Within r²SCAN, Bi3La4Te [No. 65] is found to have a density of 7.500 g/cm³ and a mean distance to the nearest neighbour of 3.300 Å.
CoGa2 [Fddd] was studied in r²SCAN, where its density equals 7.843 g/cm³, its mean distance to the nearest neighbour equals 2.414 Å, its lattice constant a equals 4.718 Å, its lattice constant b equals 8.795 Å, its lattice constant c equals 16.20 Å and its mean distance from the Ga site to its 15 nearest neighbours equals 2.906 Å.